r2SCAN predicts that a Ti(Hf)-Fᵢ pair in m-HfO₂ (defect charge of -1) has an atoms-in-molecules (AIM) charge of one hafnium atom 3.7 Å from the defect's center of 2.67 e, an atoms-in-molecules (AIM) charge of one oxygen atom 4.6 Å from the defect's center of -1.35 e and an atoms-in-molecules (AIM) charge of one hafnium atom 5.3 Å from the defect's center of 2.65 e.
PBEsol predicts that the band of the antisymmetric deformation of CH3 bonded to N (the higher in wavenumber of 2 such; 2 modes per cell) at the reacting site after the step SiMe3(NMe2) → SiMe3* + NMe2* on clean GaN(101̄0) slab (simulation cell of 1.0 nm²) (remark: the product may have lower forms) has an intensity-weighted band centre (harmonic) of 1428 cm⁻¹.
harmonic transition-state theory on optB88-vdW//rev-vdW-DF2 gives Al(C₂H₅)₃_ad → Al(C₂H₅)₂_ad + C₂H₅_ad on Ti-precovered Al₃Ti(110) (Al-term., 17.9 Ti_ad/nm²) (A = 1.4 nm²) (remark: the same calculation in rev-vdW-DF2 missed its lab check on clean surfaces' barriers; the program warned about an electronic state; an adsorbed state may be short-lived; it may split as it lands; no saddle, and the path may rise further; may be too fast, as any rise to the separated fragments isn't counted) a log10 of the forward rate coefficient in s⁻¹ at 200 °C of 12.4, a log10 of the forward rate coefficient in s⁻¹ at 300 °C of 12.5 and a log10 of the forward rate coefficient in s⁻¹ at 400 °C of 12.5.
rev-vdW-DF2 on r²SCAN+rVV10 geometries gives one C atom on free-standing graphene with a divacancy (where it lands) (remark: bonds of the sheet break open) a total magnetic moment of 1.4 μB.
rev-vdW-DF2 predicts that Rh(CO)₂* → Rh(CO)* + CO* on the Al/Rh-terminated RhAl(110) surface with 11.9 preadsorbed Al atoms/nm² (A = 1.01 nm²) (remark: the barrier may be too high, as the path starts above the reactants' lowest state) has a breaking Rh-C bond distance at the TS of 2.49 Å, a TS imaginary mode frequency with a frozen slab (absolute value) of 93 cm⁻¹, a net atomic Bader charges summed over the adsorbate in the transition state of -2.90 e and an E_ZPE(TS) − E_ZPE(IS) of -0.06 eV.
RPBE on rescaled rev-vdW-DF2 geometries gives H migration at Rh(100) (toward the bulk) (most weakly bound H adatom at a coverage of 10.4 atoms/nm² (6 per cell), the rest remaining adsorbed, from its most stable surface site to its most stable subsurface site within 2.15 Å of the surface) (remark: not checked against measurements; the saddle leads to a state with another adatom moved) an Ea (overall, without ZPE) of 0.97 eV.
HSE06 gives the Zn(Si) defect in 4H-SiC (P6₃mc) (4H polytype, silicon h site, -1 charge state with 1 unpaired spin) (remark: its small supercell probably lowers the symmetry; rough, as its electronic state depends on the k-points) a nearest-neighbor Zn–C distance of 2.00 Å, a spring constant for stretching between zinc and the closest carbon atom of 7.7 eV/Å², a Zn–C distance to the 2nd nearest C atom of 2.03 Å, a Zn–C stretching force constant for the 2nd nearest C atom of 5.2 eV/Å², a Zn–C distance (3rd nearest C atom) of 2.04 Å and a Zn–C bond-stretching force constant k (3rd closest C atom) of 4.2 eV/Å².
RPBE//r²SCAN+rVV10 gives the reaction Ca* + 2 F* + 2 CH3OH(g) → Ca vacancy + Ca(OCH3)2(g) + 2 HF(g) at a top Ca atom (originally bonded to 7 F) on (111)-oriented CaF₂ surface (cell area 1.52 nm²) (remark: r2SCAN+rVV10 missed its lab check on which materials etch) an energy of the overall reaction per atom removed of 6.12 eV.
r²SCAN+rVV10 gives an N atom (in C6H18N3Sn; bonded to 2 C and Sn; one of 3 alike) of the adsorbed product of the step N-H* + Sn(NMe2)4 → N-Sn(NMe2)3* + HNMe2 on (101) facet of SiO₂ in the α-cristobalite phase capped with 4.9 NH₂ per nm² (adsorbed at a surface density of 0.61 × 10¹⁴ per cm²) (remark: one of several forms of this termination; the surface is metastable, as it has a lower form; the product may have lower forms) a length of the N–C bond of 1.45 Å, a length of the N–Sn bond of 2.03 Å and a height along the surface normal, measured from the adsorbate-free slab's topmost heavy atom of 1.9 Å.
HSE06 on r²SCAN geometries predicts that an O atom (bonded to 1 In and 3 Zn; 3.33 Å from the defect) at interstitial H (charge +1; as a hydroxyl; nearest metals Ga at 2.4 Å, Zn at 2.6 Å, In at 3.0 Å, Ga at 3.1 Å and Zn at 3.3 Å) in amorphous InGaZnO_x (In/Ga/Zn molar ratio 1/3/2) (remark: such values missed their lab check; a learned potential made the glass) has a NQCC C_Q for ¹⁷O of -2.56 MHz.
LDA gives monolayer Al₂SeTe₂ in the α-In₂Se₃ structure with atomic sequence Se–Al–Te–Al–Te from bottom to top (polar form = fourfold metal below, reversed form = fourfold metal above, evaluated at the polar form's lattice) (remark: not checked against measurements) an electrostatic potential step ΔV (upper minus lower vacuum) of 1.632 V.
r2SCAN gives Si on In's site next to interstitial O in bixbyite In2O3 (Ia-3) (charge -1, C1 symmetry, atom: the defect's Si, with 4 O as neighbours) (remark: further local modes may be missing) a largest eigenvalue of the on-site force-constant matrix (all other atoms held fixed) of 45.9 eV/Å², a self-force constant along the middle principal axis with the rest of the lattice frozen of 40.1 eV/Å² and a self-force constant along the softest principal axis with the rest of the lattice frozen of 36.5 eV/Å².
rev-vdW-DF2 gives the reaction Ru(CH2CHCHCH2)(PhEt)* + O* → Ru(CH2CHCCH2)(PhEt)* + OH* on Ru(10-15) precovered with 5.9 O per nm² (1.69 nm² cell, PhEt: ethylbenzene) (remark: this method missed its lab check on clean surfaces' barriers; the layer rearranges into a higher form than its reference, and a lower one may exist; the search may have missed a lower arrangement of the layer) an activation energy relative to the separately adsorbed reactants of 1.73 eV.
r²SCAN+rVV10 gives the band of the Si-N stretch of NH2 bonded to Si (3 modes per cell) at the reacting site before the step N-H* + HfCp(NMe2)3 → N-Hf(C5H5)(NMe2)2* + HNMe2 on β-Si3N4(0001) with 6.0 NH2 and 6.0 NH per nm² (1.5 nm² cell) a mean bond distance of the stretching bonds of 1.728 Å and a k∥ (Cartesian, interatomic, along the bond) of 20.2 eV/Å².
r²SCAN on r²SCAN+rVV10 geometries gives a free-standing (001) film of 6 cation layers cut from monoclinic (P21/c) Hf0.5Zr0.5O2 (Hf and Zr in alternate planes, 2×1 cell, bare, doped with 1 Be for Hf and 1 O vacancy per 53 Å² cell, dopants in the second cation layer at the face with the lower vacuum level before doping) (remark: not checked against measurements) a Be incorporation energy per Be (wurtzite BeO in, monoclinic HfO₂ out) of 1.642 eV per Be and a doping-induced change in the vacuum-level step (face with the higher undoped vacuum level minus face with the lower) of -0.50 eV.
r2SCAN gives a non-defective Si–O bond near the interface of amorphous SiO₂ on the β-Ga₂O₃(2̄01) surface (1.7 Å into the amorphous SiO2 from interface 1, total charge 0, reaction: Si-O + HF → Si-F + H-O) (remark: one path at one site in one model; the bonds that change differ from those named; an end point may not be fully relaxed; the top is that of the reactants' approach, before the bond breaks; not checked against measurements) an energy at the top of the minimum-energy path relative to the unreacted neutral site and isolated HF of 0.72 eV.
PBE0-D3(BJ)//ωB97X-D3(BJ) gives the gas-phase ion-pair formation e⁻ + Ga(NMe2)3 → Ga(NMe2)2⁻ + NMe2⁺ (rearranged) + e⁻ (remark: not checked against measurements) a thermodynamic energy threshold E_thr at 0 K of 7.33 eV.
r2SCAN gives the 108 O atoms in amorphous Ga2O3 (defect-free, quenched sample 7) (remark: not checked against measurements; a learned potential made the glass) a σ of the initial-state O 1s CLS over atoms of 0.42 eV, a lowest O 1s core-electron binding energy (CEBE) shift from the site average in the initial-state picture of -1.11 eV and a highest initial-state O 1s binding energy minus the mean for the same atoms of 0.90 eV.
rev-vdW-DF2 predicts that hfac ligand loss on Cu(111) (AlH(hfac)* → AlH* + hfac*) (hfac: hexafluoroacetylacetonate) (remark: a much lower path may exist) has a breaking Al-O bond distance at the TS of 4.12 Å, a TS imaginary mode frequency with a frozen slab (absolute value) of 41 cm⁻¹, a net atomic Bader charges summed over the adsorbate in the transition state of -0.27 e and an E_ZPE(TS) − E_ZPE(IS) of -0.11 eV.
r²SCAN + harmonic transition-state theory predicts that a regular Al–O bond near the Al₂O₃/In₀.₅Ga₀.₅As(110) interface (1.8 Å into the amorphous Al2O3 from interface 1, the upper (110) face of In0.5Ga0.5As against Al2O3, total charge 0, reaction: Al-O + H2 → Al-H + H-O) (remark: one path at one site in one model; may include a change elsewhere in the stack; only H's modes are counted, with one too many at the saddle; no tunnelling; not checked against measurements) has a H/D KIE for the forward step at 125 °C of 1.2 and a H/D KIE for the forward step at 400 °C of 1.3.
LAK ΔSCF on r²SCAN geometries predicts that the metal atom (of those within 4 Å) whose 1s level changes most at an O vacancy (charge +2) in InGaZnO₄ (amorphous, low density, 5.24 g/cm³) (remark: not checked against measurements; a learned potential made the glass; without the cell's charged background, about 0.2 eV higher per unit of positive charge; some sites aren't minima in HSE06; most sites include a lasting rearrangement of the glass) has an average Zn 2p binding energy shift for 21 sites occupied by Zn, with respect to the Zn average in the defect-free film of 0.59 eV, a lowest Zn 2p binding energy shift among 21 Zn sites with respect to the Zn average in the defect-free film of -0.75 eV, a shift in Zn 2p core-electron binding energy (ΔCEBE) from the Zn average of the film without defects, maximum of 21 zinc sites of 1.29 eV and a Zn 2p BE shift vs. the defect-free film's Zn mean (average of the 12 sites with 3 O as bonded neighbors) of 0.77 eV.
r²SCAN ΔSCF predicts that an O atom (of a hydroxyl; neighbours In at 2.18 Å (which has 4 O), In at 2.32 Å (6 O), In at 2.32 Å (6 O); H at 0.979 Å; 0.98 Å from the defect) at interstitial H (charge -1; as a hydroxyl; nearest metals In at 2.4 Å, In at 2.7 Å, In at 2.8 Å, In at 2.8 Å and Zn at 3.2 Å) in amorphous In-Zn oxide (In:Zn = 5:1) (remark: a learned potential made the glass; it may ionize in a larger cell; metals trap two of the electrons, and in HSE06 such forms are almost never as stable as charge +1; includes a lasting rearrangement of the glass; without the cell's charged background, about 0.2 eV higher per unit of positive charge) has a ΔEB(O 1s) with respect to the pristine-film O average of 2.01 eV.
HSE06 on r²SCAN geometries gives an H atom (neighbours Ga at 1.60 Å (which has 3 O), Zn at 1.93 Å (3 O); nearest O at 2.73 and 2.74 Å) at an O vacancy holding two H (charge 0; as two H on metals; the missing O was bonded to 2 Ga and 2 Zn; nearest metals Ga at 2.2 Å, Ga at 2.4 Å, Zn at 2.5 Å, Zn at 2.6 Å and Ga at 3.6 Å) in amorphous gallium zinc oxide with an atomic Ga:Zn ratio of 2:1 (remark: such values missed their lab check, which had only other elements; a learned potential made the glass) a ²H quadrupole coupling C_Q (eQV_zz/h) of 0.066 MHz and a quadrupole asymmetry parameter η of 0.31.
rev-vdW-DF2 predicts that substitutional Sc at a top-layer Si site of the Si-terminated tetragonal MoSi₂(112) surface has a height of Sc relative to the top atomic plane of the clean surface of 0.36 Å, a shift of Sc from its lattice site of 0.42 Å, a closest scandium–molybdenum contact distance of 2.67 Å, a closest scandium–silicon contact distance of 2.76 Å, an atoms-in-molecules (AIM) charge of scandium of 1.29 e and a maximal displacement magnitude among host atoms of 0.18 Å.
B2GP-PLYP-D3(BJ)//ωB97X-D3(BJ) predicts that the gas-phase dissociative ionization e⁻ + NbCl5(NCMe) → NbCl5⁺ + MeCN + 2 e⁻ (NCMe: acetonitrile) (remark: not checked against measurements) has a thermodynamic energy threshold E_thr at 0 K of 10.97 eV.
optB88-vdW on rev-vdW-DF2 geometries predicts that an ordered monolayer of the thiol C6H5F9S (R-SH → RS* + H*, R = 1H,1H,2H,2H-perfluorohexyl, H* on a surface anion) on adsorbate-free rutile-type SnO₂(110) (surface density 3.11 molecules per nm², 2 in each cell) (remark: not checked against measurements; sensitive to the slab's thickness) has a monolayer formation energy per molecule from the uncoated substrate and the vapor (negative values favorable) of -2.53 eV.
r2SCAN predicts that interstitial Zn near the interface of a-SiO₂ on a-InGaZnO₄ (interface model 2) (3.9 Å into the amorphous SiO2 from interface 2, bonded to 3 O at charge +2, unbonded at charge 0) (remark: one site in one model; a lower electronic state wasn't relaxed; not converged with the cell's size; its depth differs with its charge; the same calculation in HSE06 missed its lab check) has a U_eff (q = +1) of -0.55 eV.
LC-ωPBE-D3(BJ)/SMD//B3LYP-D4 predicts that the aqueous-phase hydrolysis of the Si-Ge linkage by water in the Si(OH)₂F-GeH₃ cluster representing SiGe (3 additional explicit water molecules, pure water, associative mechanism) (remark: this method missed its lab check; ωB97M-V's barriers for Ge and SiGe are far above those from measured etch rates) has a maximum Gibbs energy rise from the reactants or any minimum to a later transition state at 25 °C of 86.5 kJ mol⁻¹ and a log10(k_Eyring/s⁻¹) per bond at 25 °C in pure water of -2.4.
detailed balance with unit sticking on optB88-vdW//rev-vdW-DF2 predicts that HCl adsorbed on Al/Ru-terminated RuAl(110) (remark: the same calculation in rev-vdW-DF2 missed its lab check on binding energies) has a common logarithm of the desorption rate coefficient k_des in s⁻¹ at 200 °C of 10.3, a common logarithm of the desorption rate coefficient k_des in s⁻¹ at 300 °C of 11.0 and a common logarithm of the desorption rate coefficient k_des in s⁻¹ at 400 °C of 11.4.
r²SCAN+rVV10 on r²SCAN geometries predicts that interstitial Nb in amorphous InGaZnO₄ (defect charge +5, EF at mid-gap, mean over cells (lowest-energy site in each)) (remark: not checked against measurements; a learned potential made the glass) has a solution energy relative to bulk Nb of -6.77 eV and a solution energy relative to a free niobium atom of -13.53 eV.
DD-PBE0 + transition-state theory with r²SCAN prefactors predicts that an interstitial H2 molecule in amorphous Ga-Zn oxide (Ga:Zn = 5:1) (mean over sites beside voids) (remark: a learned potential made the glass; not checked against measurements) has a log₁₀(k/s⁻¹), H₂ to M–H + hydroxyl via the lowest barrier, charge state 0, 100 °C of 0.2.
r²SCAN ΔSCF on r²SCAN+rVV10 geometries predicts that an O atom (bonded to C, and to Ti of the surface) of intact adsorbed acetic acid on fluorinated anatase TiO₂(101) bearing F at 5.2 terminal and 5.2 bridging sites per nm² (adsorbed at a surface density of 0.86 × 10¹⁴ per cm²) (remark: not checked against measurements) has a chemical shift ΔEb of the oxygen 1s binding energy relative to oxygen bonded to carbon in AcOH vapour of 0.88 eV, an O 1s CLS in the initial-state approximation, relative to O bonded to C in isolated AcOH molecules of 2.84 eV and an electronic relaxation part of the oxygen 1s XPS shift, referenced to O attached to C in AcOH vapour of -1.96 eV.